Calculated properties

diamond cubic Si, substitutional magnesium impurity (Mg_Si), -2 charge state, 1 × 10²⁰ defects per cm³, excluding phonon scattering by free carriers; HSE06 (partly with r²SCAN force constants) + T-matrix and Boltzmann transport (remark: the same calculation in r2SCAN missed its lab check on dopants that give free carriers); mean defect-induced phonon scattering rate at 1 THz: 0.18 ns⁻¹; mean defect-induced phonon scattering rate at 1.5 THz: 0.98 ns⁻¹; mean defect-induced phonon scattering rate at 2 THz: 3.7 ns⁻¹; mean defect-induced phonon scattering rate at 3 THz: 190 ns⁻¹; mean defect-induced phonon scattering rate at 4 THz: 200 ns⁻¹; mean defect-induced phonon scattering rate at 6 THz: 110 ns⁻¹